Calculated properties

Calculations on tetragonal AgPb in P4/mmm (1 + 1 superlattice) with PET-OMat-S (machine-learned potential) (remark: doubtful) yield a shear modulus (Hill average) of 5.75 GPa, a Young's modulus (Hill average) of 16.58 GPa and a Poisson's ratio (Hill average) of 0.441.